DFT results

BeLi2GeS4 in I-4, temperature: 300, grain: 20
functional: HSE06
component of the lattice thermal conductivity tensor along c at room temperature (DFT-HSE06, BTE): 16.55 W m⁻¹ K⁻¹